{"formula": "the gas-phase dissociative ionization e⁻ + GeH2Me2 → GeH2Me⁺ + CH3 + 2 e⁻", "xc": "r2SCAN-D4//ωB97X-D3(BJ)", "remark": "not checked against measurements", "thermodynamic energy threshold E_thr at 0 K [eV]": 10.54}
{"formula": "EI fragmentation AlF(NH2) + e⁻ → [NH2]⁺ + AlF + 2e⁻ (gas phase)", "xc": "PBE0-D3(BJ)//ωB97X-D3(BJ)", "remark": "not checked against measurements", "thermodynamic energy threshold E_thr at 0 K [eV]": 13.49}
{"formula": "reaction BF2Cl(g) + e⁻ → BFCl⁻(g) + F(g)", "xc": "r2SCAN-D4//ωB97X-D3(BJ)", "remark": "not checked against measurements", "thermodynamic energy threshold E_thr at 0 K [eV]": 5.93}
{"formula": "the gas-phase dissociative ionization e⁻ + SiH(NEt2) → Si(NEt2)⁺ + H + 2 e⁻", "xc": "CCSD(T)//ωB97X-D3(BJ)", "remark": "not checked against measurements", "thermodynamic energy threshold E_thr at 0 K [eV]": 9.34}